Compound; Symmetry; Case; Theory; Result
rhombohedral Ge4SSeTe2; R3m, No. 160; -1.5% biaxial strain in (0001), no Poisson relaxation; DFT-r2SCAN; lowest optical phonon at the zone centre (negative if imaginary) 43.84 cm⁻¹
Zn2Cu; P4/nmm; -3.6% biaxial strain in the (001) plane, other dimensions held; DFT-PBEsol; lowest optical phonon at the zone centre (negative if imaginary) 92.48 cm⁻¹
hexagonal TiIrGe; P-6m2, No. 187; +0.75% [0001] uniaxial strain; DFT-HSE06; lowest optical phonon at the zone centre (negative if imaginary) 112.2 cm⁻¹
orthorhombic Mg3Hf2TiIr3Ga3; Imm2, No. 44; ε_biax = +2.4% in the (001) plane; DFT-r2SCAN; "lowest optical phonon at the zone centre (negative if imaginary) 55.81 cm⁻¹; mean electronic relative permittivity 18.51; long-wavelength refractive index (mean over directions) 4.302"
tetragonal TiNbAu; P4/nmm, No. 129; +1.6% [100] uniaxial strain; DFT-r2SCAN; lowest optical phonon at the zone centre (negative if imaginary) 82.06 cm⁻¹
orthorhombic KTe; Pbam, No. 55; -; DFT-r2SCAN; lowest optical phonon at the zone centre (negative if imaginary) 28.56 cm⁻¹
orthorhombic VRuPtPd; Pmmm, No. 47; -; DFT-r2SCAN; lowest optical phonon at the zone centre (negative if imaginary) 16.70 cm⁻¹
trigonal Be3Zn3S5Se; P3m1, No. 156; -; DFT-r2SCAN; "lowest optical phonon at the zone centre (negative if imaginary) 47.69 cm⁻¹; mean electronic relative permittivity 5.322; long-wavelength refractive index (mean over directions) 2.307; birefringence (extraordinary less ordinary index) 0.031"
cubic LiMoOsAl; F-43m, No. 216; ε_biax = +1.2% in the (001) plane; DFT-HSE06; lowest optical phonon at the zone centre (negative if imaginary) 167.7 cm⁻¹
SrAl2S4; I422; -; DFT-r2SCAN; "lowest optical phonon at the zone centre (negative if imaginary) 63.08 cm⁻¹; mean lattice thermal conductivity at 300 K 4.263 W/(m K); lattice thermal conductivity across the c axis at 300 K 1.964 W/(m K); lattice thermal conductivity along the c axis at 300 K 8.860 W/(m K); mean lattice thermal conductivity at 300 K with a single isotope of each element 4.296 W/(m K)"
trigonal silver fulminate (AgNCO); R-3, No. 148; at 4 gigapascals; DFT-PBEsol; "lowest optical phonon at the zone centre (negative if imaginary) 18.94 cm⁻¹; mean electronic relative permittivity 4.308; long-wavelength refractive index (mean over directions) 2.076; birefringence (extraordinary less ordinary index) 0.451"
orthorhombic Si2Ge3C; Imm2, No. 44; -; DFT-HSE06; lowest optical phonon at the zone centre (negative if imaginary) 104.6 cm⁻¹
orthorhombic Hg4ZnSe2Te3; Imm2, No. 44; -; PET-OMat-S (machine-learned potential); lowest optical phonon at the zone centre (negative if imaginary) 17.55 cm⁻¹
orthorhombic B5N4Sb; Imm2, No. 44; -; DFT-r2SCAN; lowest optical phonon at the zone centre (negative if imaginary) -561.4 cm⁻¹
Ga3AlN3As; Pm; -; PET-MAD-S 1.6 (machine-learned potential); lowest optical phonon at the zone centre (negative if imaginary) 100.4 cm⁻¹
orthorhombic NbC; Cmcm, No. 63; -; DFT-PBEsol; lowest optical phonon at the zone centre (negative if imaginary) 180.6 cm⁻¹
ZnHfN2; I41/amd; -; DFT (LDA); lowest optical phonon at the zone centre (negative if imaginary) -78.54 cm⁻¹
Cu2HgO3; R-3m; -; DFT-PBEsol; lowest optical phonon at the zone centre (negative if imaginary) -58.46 cm⁻¹
MgCu2GeTe4; I-42m; at 8 GPa; DFT-r2SCAN; lowest optical phonon at the zone centre (negative if imaginary) 24.16 cm⁻¹
rhombohedral Zr2Pt2GeSi; R3m, No. 160; -; PET-OMat-S (machine-learned potential); lowest optical phonon at the zone centre (negative if imaginary) 75.86 cm⁻¹
rhombohedral K2BaMo2O8; R-3m, No. 166; +2% [1-100] uniaxial strain; DFT-r2SCAN; "lowest optical phonon at the zone centre (negative if imaginary) -32.10 cm⁻¹; mean electronic relative permittivity 2.924; long-wavelength refractive index (mean over directions) 1.710"
rhombohedral Mg2Cu3S4Te; R3m, No. 160; -; MACE-MPA-0 (machine-learned potential); lowest optical phonon at the zone centre (negative if imaginary) 20.38 cm⁻¹
triclinic AgInCl3Br; P1, No. 1; -; DFT-PBEsol; "lowest optical phonon at the zone centre (negative if imaginary) 24.69 cm⁻¹; mean electronic relative permittivity 3.241; long-wavelength refractive index (mean over directions) 1.800"
CsRbK2ZnP2; R3m; -; DFT-PBEsol; lowest optical phonon at the zone centre (negative if imaginary) 37.89 cm⁻¹